Simulation summary

Formula; Case; Functional; Remark; Result
free-standing (101) slab of polar orthorhombic (Pca21) Hf0.5Zr0.5O2 with 8 cation layers; polar direction c, Hf/Zr/Hf/Zr plane sequence, each surface loses 2 O per 37 Å² cell and gains 2 F per O lost; LDA on r2SCAN+rVV10 geometries; "not checked against measurements; it may have no barrier to the lower form; only metastable"; vacuum level at the polarization's positive face minus that at its negative face -1.67 eV
clean (100)-oriented TiN surface; "reaction [C4H9O3P]H* + HfCl4 → [C4H9O3P]HfCl3* + HCl at a full inhibitor layer of butylphosphonic acid (bound by BuPO3H2 → PC4H10O3* + ½ H2; 5.6 per nm²), 1.78 nm² surface unit cell, gas-phase pressure of 10 Pa"; transition-state theory on optB88-vdW//r2SCAN+rVV10; "not checked against measurements; from a constrained structure, not a true saddle; its electronic state is in doubt; the final products' energy is unknown; with estimated vibrations"; "log10 of the net rate per site in s⁻¹, ignoring competing reactions (150 °C) -57.1; log10 of the net rate per site in s⁻¹, ignoring competing reactions (250 °C) -46.4; log10 of the net rate per site in s⁻¹, ignoring competing reactions (350 °C) -39.1"
non-crystalline In–Ga–Zn oxide with [In]:[Ga]:[Zn] = 1:3:2; "11 non-hydroxyl O atoms (those within 4 Å of the defect) at interstitial H (charge +1; as a hydroxyl; nearest metals Ga at 2.5 Å, Ga at 2.6 Å, In at 2.9 Å, In at 3.3 Å and Zn at 3.5 Å)"; r2SCAN meta-GGA; "not checked against measurements; a learned potential made the glass; without the cell's charged background, about 0.2 eV higher per unit of positive charge"; mean initial-state O 1s binding-energy shift (relative to the same atoms without the defect) 0.11 eV
non-crystalline In–Ga–Zn oxide with [In]:[Ga]:[Zn] = 1:1:4; "O atom (bonded to 3 In and 1 Zn; to 3 In and 2 Zn without the defect; 3.23 Å from the defect) at an O vacancy holding two H (charge +2; as one H on metal and a hydroxyl; the missing O was bonded to 1 In and 3 Zn; nearest metals Zn at 1.9 Å, Zn at 2.0 Å, Zn at 2.4 Å, In at 2.6 Å and Ga at 3.1 Å)"; r2SCAN meta-GGA; "not checked against measurements; a learned potential made the glass; without the cell's charged background, about 0.2 eV higher per unit of positive charge; with the core hole its sign may differ"; "initial-state O 1s binding-energy shift (relative to its element's mean in the defect-free film) -0.06 eV; initial-state O 1s binding-energy shift (relative to the same atom without the defect) 0.27 eV"
S atom loss from gaseous WSCl4 to form WCl4; -; ωB97M-V//ωB97X-D3(BJ); "not checked against measurements; unsure, as CCSD(T) disagrees"; bond dissociation energy at 0 K 3.72 eV
Si–Ge bond-breaking reaction in the etching of SiGe by aqueous HF2⁻ with NH4⁺, modeled by the SiH2(GeH3)-GeH3 cluster; 1 M pre-complexed etchant, +3 explicit H2O, associative route; LC-ωPBE-D3(BJ)/SMD//B3LYP-D4; "this method missed its lab check; the change with temperature is unreliable; rough, as its top isn't a saddle; ωB97M-V's barriers for Ge and SiGe are far above those from measured etch rates"; log10 of the Eyring rate per bond in s⁻¹ (80 °C, 1 mol/L of preassociated etchant) -4.3
bare W(110); "reaction [C2H5S]* + HfCl4 → Cl* + [C2H5S]HfCl3* at a full inhibitor layer of ethanethiol (bound by EtSH → C2H5S* + ½ H2; 6.1 per nm²), less one molecule per cell,, 1.48 nm² cell, gas at 10 Pa"; transition-state theory on optB88-vdW//r2SCAN+rVV10; "not checked against measurements; from a constrained structure, not a true saddle; the product can fall back, so it assumes a further step that takes 1 s; the separated products may be too high; the top may be a constrained point on the way into the layer; with estimated vibrations"; "log10 of the net rate per site in s⁻¹, ignoring competing reactions (150 °C) -2.9; log10 of the net rate per site in s⁻¹, ignoring competing reactions (250 °C) -4.9; log10 of the net rate per site in s⁻¹, ignoring competing reactions (350 °C) -6.3"
hydroxylated bixbyite In2O3(111) with 3.4 bridging OH/nm²; reaction O-H* + In(NMe2)3 → O-In(NMe2)2* + HNMe2 (first ligand exchange), 1.78 nm² supercell; HSE06-D3(BJ)//r2SCAN+rVV10; "r2SCAN+rVV10 missed its lab check on barriers; no saddle was found; the barrier from the intact adsorbed state is unknown; the path is probably at a poor site"; overall barrier (largest rise from any state to a later one, desorption included) 0.80 eV
the reaction SiCl(CH3)3* → Si(CH3)3* + Cl* on Co(0001); -; harmonic transition-state theory on RPBE//rev-vdW-DF2; the reactant is unbound in this method, so this means little; "log10 of the forward rate constant in s⁻¹ (200 °C) 1.7; log10 of the forward rate constant in s⁻¹ (300 °C) 3.5; log10 of the forward rate constant in s⁻¹ (400 °C) 4.8"
amorphous HfO2 film surface with an areal OH density of 6.7/nm²; 3-hexyne adsorbed, surface cell area 1.19 nm²; ωB97M-V//r2SCAN+rVV10; "not checked against measurements; one patch of a glass that a learned potential made"; molecular adsorption energy (negative if bound) -1.04 eV
a free-standing (101) film of 6 cation layers cut from tetragonal (P42/nmc) HfO2; indexed on a 3.6 × 3.6 × 5.2 Å cell, bare, doped with 2 Dy for Hf and 1 O vacancy per 45 Å² cell, dopants in the second cation layer; LDA on r2SCAN+rVV10 geometries; "the same calculation in r2SCAN+rVV10 missed its lab check; the doped film is only metastable; the doped film is only metastable with the dopants in the middle"; segregation energy from the film's middle (negative if favorable) -0.489 eV per Dy
the gas-phase reaction Cu(thd) → Cu + thd; thd: 2,2,6,6-tetramethyl-3,5-heptanedionato; PBE0-D3(BJ); not checked against measurements; "bond dissociation enthalpy at 298 K 321.6 kJ/mol; reaction entropy at 298 K and 1 bar 166 J/(mol K)"